With ωB97X-D3(BJ), we obtain for the transition state of the gas-phase ligand exchange Rh(C2H4)2(acac) + Si2H6 → RhH(C2H4)2 + CH3C(O)CHC(CH3)OSiH2SiH3 (singlet path; acac: acetylacetonate) a r_Rh–O (breaking bond) of 2.11 Å, a MBO(Rh–O) for the breaking bond of 0.39, a r_Si–H (breaking bond) of 1.59 Å, a MBO(Si–H) for the breaking bond of 0.59, a forming Rh–H bond length of 1.73 Å and a MBO of the forming Rh–H bond of 0.35.